Computed values

[LC-ωPBE-D3(BJ)/SMD//B3LYP-D4] Sn-N cleavage by aqueous HF2⁻ etchant on surface-oxidized Sn nitride (surface cluster model Sn(OH)3-NHSn(OH)3), microsolvated by 3 extra waters, 1 mol/L etchant, metal binds the entering ligand first (remark: this method missed its lab check; includes the metal's uptake of water; the metal may hold too few waters; forms with a further bridge, which can be much lower, were left out): Gibbs energy of the product complex relative to the separated reactants (25 °C) = -125.6 kJ/mol
[ωB97M-V/C-PCM//B3LYP-D4] the aqueous cleavage of the Si-O bond of Si(OH)F2-OSiH3 (a cluster model of SiO2) by HF with H3O⁺, 3 further explicit waters, etchant at 1 mol/L, its parts already together, associative path (remark: this method missed its lab check): Gibbs energy of the product complex relative to the separated reactants (25 °C) = 34.2 kJ/mol
[ωB97M-V/C-PCM//B3LYP-D4] OH⁻-mediated Ge–Si bond scission in the SiGe model cluster GeH(OH)2-SiH3 in water, 3 additional explicit H₂O, etchant at 1 mol L⁻¹, associative reaction path (remark: this method missed its lab check): Gibbs energy of the product complex relative to the separated reactants (25 °C) = -25.4 kJ/mol
[LC-ωPBE-D3(BJ)/SMD//B3LYP-D4] the aqueous cleavage of the B-O bond of B(OH)F-OSi(OH)3 (a cluster model of borosilicate glass) by water, 3 further explicit waters, in pure water, associative path (remark: this method missed its lab check): Gibbs energy of the product complex relative to the separated reactants (25 °C) = 11.4 kJ/mol
[LC-ωPBE-D3(BJ)/SMD//B3LYP-D4] cleavage of the Ge–Sn bond by HF in water for the GeH2(OH)-SnH3 cluster model of GeSn, 3 additional explicit H₂O, etchant at 1 mol L⁻¹, associative reaction path (remark: this method missed its lab check): Gibbs energy of the product complex relative to the separated reactants (25 °C) = 12.9 kJ/mol
[DLPNO-CCSD(T)/CBS//B3LYP-D4 plus ωB97M-V/SMD solvation] aqueous cleavage of the Si-Si bond of SiH3-SiH3 (a cluster model of silicon) by F⁻, 3 additional explicit H₂O, etchant at 1 mol L⁻¹, associative reaction path (remark: this method missed its lab check): Gibbs energy of the product complex relative to the separated reactants (25 °C) = -33.3 kJ/mol
[PBE0-D3(BJ)/SMD//B3LYP-D4] water-induced Si–C bond rupture in a low-κ organosilicate modeled as a SiF3-CH3 cluster in aqueous solution, associative pathway in pure water, 4 extra explicit H2O (remark: this method missed its lab check): Gibbs energy of the product complex relative to the separated reactants (25 °C) = -51.9 kJ/mol
[PBE0-D3(BJ)/SMD//B3LYP-D4] aqueous Si-Ge scission with F⁻ as the etching species (SiH2(OH)-Ge(SiH3)3 cluster for SiGe), 3 additional explicit H₂O, etchant at 1 mol L⁻¹, associative reaction path (remark: this method missed its lab check): Gibbs energy of the product complex relative to the separated reactants (25 °C) = -19.4 kJ/mol
[ωB97M-V/C-PCM//B3LYP-D4] NH3-assisted hydrolysis of the Si–N bond in the silicon nitride cluster model Si(NHSiH3)2F-NHSiH3 in aqueous solution, 3 additional explicit H₂O, etchant at 1 mol L⁻¹, associative reaction path (remark: this method missed its lab check): Gibbs energy of the product complex relative to the separated reactants (25 °C) = 2.0 kJ/mol
[LC-ωPBE-D3(BJ)/SMD//B3LYP-D4] oxidation of the Si–Si bond in the silicon cluster model SiHF2-SiH3 by HO2⁻ in aqueous solution, multistep oxidation in 1 M etchant with 3 extra explicit solvent waters (remark: this method missed its lab check): Gibbs energy of the product complex relative to the separated reactants (25 °C) = -594.5 kJ/mol
[LC-ωPBE-D3(BJ)/SMD//B3LYP-D4] the aqueous cleavage of the Si-Sb bond of SiH2(OH)-SbH2 (a cluster model of antimony-doped silicon) by F⁻, 3 further explicit waters, etchant at 1 mol/L, associative path (remark: this method missed its lab check): Gibbs energy of the product complex relative to the separated reactants (25 °C) = -24.8 kJ/mol
[LC-ωPBE-D3(BJ)/SMD//B3LYP-D4] reaction of the Ga2O3 model cluster Ga(OH)2(H2O)-OGa(OH)2(H2O) with HF2⁻ and NH4⁺ in water that breaks the Ga–O bond, 3 additional explicit water molecules, 1 M preassociated etchant, incoming ligand binds to the metal first (remark: this method missed its lab check; includes the metal's uptake of water; the metal may hold too few waters; forms with a further bridge, which can be much lower, were left out): Gibbs energy of the product complex relative to the separated reactants (25 °C) = -16.0 kJ/mol
[ωB97M-V/SMD//B3LYP-D4] aqueous cleavage of the Ga-O bond of [Ga(OH)3-OSi(OH)3]⁻ (a cluster model of a silicate of Ga) by H2O2 (keeping its O-O bond), microsolvated by 3 extra waters, 1 mol/L etchant, metal binds the entering ligand first (remark: this method missed its lab check; includes the metal's uptake of water; the metal may hold too few waters; forms with a further bridge, which can be much lower, were left out): Gibbs energy of the product complex relative to the separated reactants (25 °C) = 18.8 kJ/mol
[LC-ωPBE-D3(BJ)/SMD//B3LYP-D4] aqueous cleavage of the Si-Si bond of Si(OSiH3)(SiH3)(OH)-SiH3 (a cluster model of silicon with oxygen) by OH⁻, 3 additional explicit H₂O, etchant at 1 mol L⁻¹, associative reaction path (remark: this method missed its lab check): Gibbs energy of the product complex relative to the separated reactants (25 °C) = -111.7 kJ/mol
[ωB97M-V/C-PCM//B3LYP-D4] splitting of Si(OH)3-OGe(OH)3 (model cluster for the oxide of SiGe) at its Si–O bond with HF2⁻ as the etchant in aqueous medium, 3 additional explicit H₂O, etchant at 1 mol L⁻¹, associative reaction path (remark: this method missed its lab check): Gibbs energy of the product complex relative to the separated reactants (25 °C) = -8.3 kJ/mol
[PBE0-D3(BJ)/SMD//B3LYP-D4] wet-etch step in which aqueous OH⁻ breaks the Si-H bond of the silicon model cluster Si(SiH3)(OH)2-H, 3 additional explicit H₂O, etchant at 1 mol L⁻¹, associative reaction path (remark: this method missed its lab check): Gibbs energy of the product complex relative to the separated reactants (25 °C) = -94.5 kJ/mol
[r2SCAN-D4/SMD//B3LYP-D4] Si-Si bond cleavage in SiH2(SiH3)-SiH3 (a cluster model of silicon) by HF2⁻ in aqueous solution, 3 additional explicit H₂O, etchant at 1 mol L⁻¹, associative reaction path (remark: this method missed its lab check): Gibbs energy of the product complex relative to the separated reactants (25 °C) = -47.9 kJ/mol
[ωB97M-V/SMD//B3LYP-D4] Si–O bond-breaking reaction of water with Si(OSiH3)F2-OSiH3 (a cluster mimicking SiO2) promoted by H2PO4⁻(aq), 3 additional explicit H₂O, etchant at 1 mol L⁻¹, associative reaction path (remark: this method missed its lab check): Gibbs energy of the product complex relative to the separated reactants (25 °C) = 26.2 kJ/mol
[r2SCAN-D4/SMD//B3LYP-D4] reaction of the SiO2 model cluster Si(OSiH3)3-OH with two molecules of HF in water that breaks the Si–O bond, explicit solvation by 3 extra waters, 1 molar etchant in preassociated form, associative channel (remark: this method missed its lab check): Gibbs energy of the product complex relative to the separated reactants (25 °C) = 8.4 kJ/mol
[LC-ωPBE-D3(BJ)/SMD//B3LYP-D4] the aqueous oxidation of the Ge-Si bond of Ge(SiH3)2(OH)-SiH3 (a cluster model of SiGe) by HO2⁻, 3 further explicit waters, etchant at 1 mol/L, multistep oxidation (remark: this method missed its lab check): Gibbs energy of the product complex relative to the separated reactants (25 °C) = -434.3 kJ/mol
[ωB97M-V/SMD//B3LYP-D4] cleavage of the Ge–O bond by HF in water for the GeCl3-OGeH3 cluster model of GeO2, 3 additional explicit H₂O, etchant at 1 mol L⁻¹, associative reaction path (remark: this method missed its lab check): Gibbs energy of the product complex relative to the separated reactants (25 °C) = 15.6 kJ/mol
[LC-ωPBE-D3(BJ)/SMD//B3LYP-D4] Si-H bond cleavage in Si(SiH3)(OH)2-H (Si cluster model) by aqueous F⁻, 3 additional explicit H₂O, etchant at 1 mol L⁻¹, associative reaction path (remark: this method missed its lab check): Gibbs energy of the product complex relative to the separated reactants (25 °C) = -54.5 kJ/mol
[PBE0-D3(BJ)/SMD//B3LYP-D4] the aqueous cleavage of the Si-N bond of Si(NHSiH3)2(NH2)-NH2 (a cluster model of silicon nitride) by water (helped by H3PO4), 3 further explicit waters, etchant at 1 mol/L, associative path (remark: this method missed its lab check): Gibbs energy of the product complex relative to the separated reactants (25 °C) = -80.6 kJ/mol
[ωB97M-V/C-PCM//B3LYP-D4] the aqueous cleavage of the Si-O bond of Si(OSiH3)2(OH)-OSiH3 (a cluster model of SiO2) by H2F3⁻, 3 further explicit waters, etchant at 1 mol/L, associative path (remark: this method missed its lab check): Gibbs energy of the product complex relative to the separated reactants (25 °C) = 26.8 kJ/mol